Computed values

We ran CHGNet 0.3.0 (machine-learned potential) on güggenite (MgCu2O3) (+1.5% (001) biaxial strain) and found that its ΔE vs. the undeformed cell is 2.768 meV per atom and its mean biaxial stress (tension positive) is 2.820 GPa.
We ran LDA on Be2SnSiN4 (space group Aem2) and found that its formation enthalpy is -0.98 eV per atom.